Computed values

Within PBEsol, a (101)-oriented surface of tetragonal BaFe2As2 (7.5 Å slab) (remark: doubtful: a missing or small moment may come from starting with too little spin, or none) is found to have a surface energy of 1.2 J/m2.
Within PBE, a (100)-oriented surface of Mo1 Ni4 Re1 (space group C2/m, No. 12) (15.3 Å slab) is found to have a surface energy of 2.5 J/m2.
A (110)-oriented surface of Pt1 Si1 Zr1 (space group F-43m, No. 216) (8.7 Å slab) was studied in PBE, where its surface energy equals 2.0 J/m2.
Within PET-OMat-S (machine-learned potential), a (010)-oriented surface of ordered PtGe0.5Si0.5 (space group Pmc21, No. 26) (12.2 Å slab) is found to have a surface energy of 1.5 J/m2.
A (11-20)-oriented surface of ordered Sn0.5Si0.5C (space group R3m, No. 160) (10.0 Å slab) was studied in r²SCAN (remark: doubtful: it includes the strain energy of another functional's geometry), where its surface energy equals 2.0 J/m2.
A (010)-oriented surface of As2 B3 Sb1 (space group Imm2, No. 44) (20.9 Å slab) was studied in SCAN (remark: doubtful: it includes the strain energy of another functional's geometry), where its surface energy equals 1.7 J/m2.
A (11-20)-oriented surface of ordered In0.4Ga0.2Al0.4P (space group R3m, No. 160) (8.0 Å slab) was studied in LDA (remark: doubtful: it includes the strain energy of another functional's geometry), where its surface energy equals 0.9 J/m2.
The (110) surface of Ni2AuBi (space group Fm-3m) (6.7 Å film) was studied in PBE, where its surface energy equals 0.9 J/m2.
A (100)-oriented surface of ordered ZrSn0.5Si0.5O4 (space group I-4m2, No. 119) (10.2 Å slab) was studied in SevenNet-0 (machine-learned potential), where its surface energy equals 0.5 J/m2.
A (11-20)-oriented surface of Al1 Si2 Sr1 Zn1 (space group P3m1, No. 156) (6.2 Å slab) was studied in PBE+D4, where its surface energy equals 0.9 J/m2.
Within optB88-vdW, a (100)-oriented surface of ordered Sn0.5Ge0.5O2 (space group P-421m, No. 113) (6.9 Å slab) (remark: doubtful: it includes the strain energy of another functional's geometry) is found to have a surface energy of 1.1 J/m2.
A (010)-oriented surface of Mn1 V3 (space group Cmmm, No. 65) (6.4 Å slab) was studied in SevenNet-0 (machine-learned potential), where its surface energy equals 3.3 J/m2.
A (10-10)-oriented surface of β-Pt2Si (22.5 Å slab) was studied in r²SCAN, where its surface energy equals 1.5 J/m2.
A (11-20)-oriented surface of Br2 P1 Rb1 Ti1 (space group P-6m2, No. 187) (8.4 Å slab) was studied in PBEsol, where its surface energy equals -0.1 J/m2.
A (11-20)-oriented surface of ordered In0.5Sc0.5N (space group P3m1, No. 156) (7.1 Å slab) was studied in PET-OMAD-S (machine-learned potential), where its surface energy equals 1.5 J/m2.
Within PBE, a (001)-oriented surface of Fe2 Ni3 (space group Immm, No. 71) (6.3 Å slab) is found to have a surface energy of 2.3 J/m2.
Within PBEsol, a (100)-oriented surface of Mo1 Ta1 (space group Cmmm, No. 65) (6.4 Å slab) is found to have a surface energy of 3.7 J/m2.
Within PET-OMat-S (machine-learned potential), the (110) surface of L10 CoPt (space group P4/mmm) (3.8 Å film) is found to have a surface energy of 2.1 J/m2.
A (101)-oriented surface of As2 Fe2 Rb1 (space group I4/mmm, No. 139) (7.2 Å slab) was studied in PBEsol, where its surface energy equals 1.0 J/m2.
Within PET-OMat-S (machine-learned potential), a (010)-oriented surface of ordered WGe0.5Si1.5 (space group Amm2, No. 38) (6.9 Å slab) is found to have a surface energy of 1.9 J/m2.
Within PBE, a (10-10)-oriented surface of ε-TaN (space group P-62m, No. 189) (16.6 Å slab) is found to have a surface energy of 2.7 J/m2.
The (11-20) surface of CuPt-ordered GaAlAs2 (space group R3m) (4.1 Å film) was studied in PBE, where its surface energy equals 0.5 J/m2.
A (110)-oriented surface of C1b MnPtSb (6.6 Å slab) was studied in r²SCAN+rVV10 (remark: doubtful: it includes the strain energy of another functional's geometry), where its surface energy equals 1.3 J/m2.
The (11-20) surface of PTaC2 (space group R3m) (9.1 Å film) was studied in PBEsol (remark: doubtful: the cells may differ in a second way, such as a distortion that only some of them made, so their differences needn't come from the stated change), where its surface energy equals 1.3 J/m2.